1. Ga2Ni4La3 (C2/m): DFT (r2SCAN) shear modulus G 20.8 GPa, Young's modulus 57.8 GPa, Poisson ratio (ν) 0.39, crystal density 7.47 g/cc, B 84.7 GPa, Ranganathan–Ostoja-Starzewski anisotropy index 2.6
2. Zr2BiO2 (I4/mmm): DFT (r2SCAN) shear modulus G 71.9 GPa, Young's modulus 185 GPa, Poisson ratio (ν) 0.28, crystal density 8.63 g/cc, B 142 GPa, Ranganathan–Ostoja-Starzewski anisotropy index 0.12
3. Ca3CuGa3Ge2 (P-62m): DFT (r2SCAN) shear modulus G 45.4 GPa, Young's modulus 109 GPa, Poisson ratio (ν) 0.21, crystal density 4.93 g/cc, B 61.8 GPa, Ranganathan–Ostoja-Starzewski anisotropy index 0.26
4. GaIn2AuBa (I4mm): DFT (r2SCAN) shear modulus G 30.1 GPa, Young's modulus 76.7 GPa, Poisson ratio (ν) 0.27, crystal density 8.15 g/cc, B 55.9 GPa, Ranganathan–Ostoja-Starzewski anisotropy index 0.31
5. Y8GeP3Se4 (R-3m): DFT (r2SCAN) shear modulus G 55.3 GPa, Young's modulus 136 GPa, Poisson ratio (ν) 0.23, crystal density 5.19 g/cc, B 82.3 GPa, Ranganathan–Ostoja-Starzewski anisotropy index 0.59
6. Al2Sr3Ge4 (C2/m): DFT (r2SCAN) shear modulus G 26.7 GPa, Young's modulus 67.4 GPa, Poisson ratio (ν) 0.26, crystal density 4.42 g/cc, B 46.2 GPa, Ranganathan–Ostoja-Starzewski anisotropy index 0.52
7. Gd2S3 (Pnma): DFT (r2SCAN) shear modulus G 39.7 GPa, Young's modulus 103 GPa, Poisson ratio (ν) 0.29, crystal density 6.13 g/cc, B 81.5 GPa, Ranganathan–Ostoja-Starzewski anisotropy index 0.26; vs experiment: density = 6.15 g/cm³ (orthorhombic)
8. PtRhSbO6 (P-31c): DFT (r2SCAN) shear modulus G 104 GPa, Young's modulus 268 GPa, Poisson ratio (ν) 0.29, crystal density 8.71 g/cc, B 202 GPa, Ranganathan–Ostoja-Starzewski anisotropy index 0.55
9. GaNi3Sc2 (P6_3/mmc): DFT (r2SCAN) shear modulus G 67.5 GPa, Young's modulus 175 GPa, Poisson ratio (ν) 0.29, crystal density 6.57 g/cc, B 142 GPa, Ranganathan–Ostoja-Starzewski anisotropy index 0.68
10. IrSbSe (P21/c): DFT (r2SCAN) shear modulus G 79.7 GPa, Young's modulus 200 GPa, Poisson ratio (ν) 0.26, crystal density 10.4 g/cc, B 136 GPa, Ranganathan–Ostoja-Starzewski anisotropy index 0.41; vs experiment: IrSbSe (pyrite type, P213): density = 11.04 g/cm³ (298 K, ordered, X-ray density)
11. Sn2AuZr (P4/nmm): DFT (r2SCAN) shear modulus G 43.5 GPa, Young's modulus 114 GPa, Poisson ratio (ν) 0.31, crystal density 10.1 g/cc, B 102 GPa, Ranganathan–Ostoja-Starzewski anisotropy index 0.20
12. ZrP (Fm-3m): DFT (r2SCAN) shear modulus G 83.8 GPa, Young's modulus 210 GPa, Poisson ratio (ν) 0.25, crystal density 5.48 g/cc, B 142 GPa, Ranganathan–Ostoja-Starzewski anisotropy index 1.3; vs experiment: density = 5.43 g/cm³ (α, X-ray)
13. SrLa2AlO (P4/mmm): r2SCAN+rVV10 shear modulus G 41.2 GPa, Young's modulus 102 GPa, Poisson ratio (ν) 0.23, crystal density 5.27 g/cc, B 62.9 GPa, Ranganathan–Ostoja-Starzewski anisotropy index 0.04
14. Y2BaS3 (P-3m1): DFT (r2SCAN) shear modulus G 44.7 GPa, Young's modulus 112 GPa, Poisson ratio (ν) 0.26, crystal density 4.70 g/cc, B 76.5 GPa, Ranganathan–Ostoja-Starzewski anisotropy index 1.3
15. Ga2Pd5LaCa (P4/mmm): DFT (r2SCAN) shear modulus G 36.1 GPa, Young's modulus 96.9 GPa, Poisson ratio (ν) 0.34, crystal density 8.39 g/cc, B 101 GPa, Ranganathan–Ostoja-Starzewski anisotropy index 0.23
16. Zn2RhMg (I4/mmm): DFT (r2SCAN) shear modulus G 46.1 GPa, Young's modulus 123 GPa, Poisson ratio (ν) 0.33, crystal density 7.51 g/cc, B 121 GPa, Ranganathan–Ostoja-Starzewski anisotropy index 3.4